Simulation summary

Calculations on the O-S pair (O_i–S_O) in quartz (SiO2) (P3_221) (charge -1, spin 1/2, about C1 symmetry, nucleus: O with 2 Si at 1.62 Å, 2.77 Å from the atom with the most spin) with HSE06 (remark: this charge is never the stable one) yield a smallest-magnitude principal value of the ¹⁷O hyperfine tensor of -5.57 MHz, a ¹⁷O principal hyperfine coupling constant (middle by magnitude) of -5.73 MHz, a largest-magnitude principal value of the ¹⁷O hyperfine tensor of -14.5 MHz and a core spin-polarisation contribution to A_iso(¹⁷O) of 1.98 MHz.
Calculations on gaseous MgCp(SiH3) (name: (cyclopentadienyl)(silyl)magnesium) with ωB97M-V//ωB97X-D3(BJ) (remark: not checked against measurements) yield a first vertical ionization energy of 9.03 eV, an IP_ad of 8.30 eV, an adiabatic electron affinity (AEA) of 0.10 eV and an anion VDE of 0.69 eV.
Calculations on the C-Al pair (C_B–Al_B) in h-BN (P6_3/mmc) (at the measured lattice, charge +1, C1 symmetry, atom: the defect's C, with 3 N as neighbours) with HSE06 yield an ω_E (stiffest axis, all other atoms clamped) of 1278 1/cm.
With r2SCAN+rVV10//rev-vdW-DF2, we obtain for Al(N(CH3)2)2F(ad) → Al(N(CH3)2)F(ad) + N(CH3)2(ad) on RuAl(110) (Al/Ru-terminated) (remark: the same calculation in rev-vdW-DF2 missed its lab check; the slab's lower magnetic state isn't used) an intrinsic activation energy of the surface step, from the adsorbed reactant of 0.58 eV and an apparent activation energy relative to the gas-phase reactant of -2.68 eV.
Calculations on Si segregated to the coincidence interface between Rh(111) and Ti(0001) (one solute atom per 1.00 nm², matched at 16:13 surface cells, rotated by 13.9°, Ti strained by 1.6% and 1.6%) with RPBE (remark: not checked against measurements; an idealized interface, with no sites tried inside the Ti; a lower structure may exist) yield a minimum segregation energy over all sites, relative to a substitutional site in bulk Rh (negative if bound) of 0.03 eV.
With ωB97X-D3(BJ), we obtain for the homogeneous gas-phase protolytic reaction between WO2(OH)Cl and H2O producing WO2(OH)2 and HCl a W-O distance (new bond, first product) of 1.88 angstrom, a BO_Mayer(W–O) of the new bond in product 1 of 1.07, a Hirshfeld charge of W in the first product of 0.91 e, a new H–Cl bond length in the second product of 1.28 angstrom and a Mayer bond order between the newly bonded H and Cl atoms in the second product of 0.99.
Calculations on a Si dangling bond (backed by three O) near the interface of SiO2 on Si(110) (4.3 Å into the amorphous SiO2 from interface 2, total charge 0, reaction: Si-H + HCl → Si-Cl + H2) with RPBE + transition-state theory with a kT/h prefactor (remark: one path at one site in one model; not checked against measurements) yield a log10 k_−1 (k_−1 in s⁻¹, reverse step, ZPE-corrected) at 125 °C of -18.9 and a log10 k_−1 (k_−1 in s⁻¹, reverse step, ZPE-corrected) at 400 °C of -5.6.
Calculations on vacancy-mediated La diffusion in Ti2N (P4_2/mnm) (on Ti's site, paired with a vacancy of Ti) with RPBE on r2SCAN geometries (remark: the same calculation in r2SCAN missed its lab check) yield an E_a for diffusion at constant c_v of 1.61 eV.
Calculations on Hf(NH2)Br4* → Hf(NH)Br4* + H* on Hf/N-terminated HfN(100) with harmonic transition-state theory on r2SCAN+rVV10//rev-vdW-DF2 (remark: the same calculation in rev-vdW-DF2 missed its lab check on barriers) yield a decadic logarithm of the forward rate coefficient in s⁻¹ at 200 °C of -0.4, a decadic logarithm of the forward rate coefficient in s⁻¹ at 300 °C of 1.9, a decadic logarithm of the forward rate coefficient in s⁻¹ at 400 °C of 3.5 and a log₁₀(k_−1/s⁻¹), reverse step, per site with θ = 1 for each reacting adsorbate, T = 300 °C of -3.8.
Calculations on one F adatom on unsupported puckered single-layer GeSe with rev-vdW-DF2 (remark: its spin or shape changed in this method; such values missed their lab check) yield a (+/-) defect level above the top of the valence band of 0.07 eV, a (+/-) defect level below the bottom of the conduction band of 1.12 eV and a defect level ε(+1/-1) with respect to the vacuum level of -4.64 eV.
With r2SCAN, we obtain for an O atom (bonded to 1 In and 2 Ga; 2.85 Å from the defect) at an O vacancy (charge +2; the missing O was bonded to 3 Ga; nearest metals Ga at 1.8 Å, Ga at 2.1 Å, Ga at 2.8 Å, In at 3.1 Å and Ga at 3.5 Å) in a-In-Ga-O (cation ratio In:Ga = 1:2) (remark: such values missed their lab check; a learned potential made the glass) a nuclear quadrupole coupling constant C_Q of ¹⁷O of 5.18 MHz and an EFG asymmetry parameter η of 0.72.
With HSE06 on r2SCAN geometries, we obtain for a Ga atom (bonded to 4 O; 3.22 Å from the defect) at interstitial H (charge +1; as a hydroxyl; nearest metals Ga at 2.4 Å, In at 2.5 Å, In at 2.8 Å, In at 2.9 Å and In at 3.0 Å) in amorphous In-Ga-Zn oxide (In:Ga:Zn = 3:2:1) (remark: such values missed their lab check; a learned potential made the glass) a nuclear quadrupole coupling constant C_Q of ⁷¹Ga of 11.6 MHz.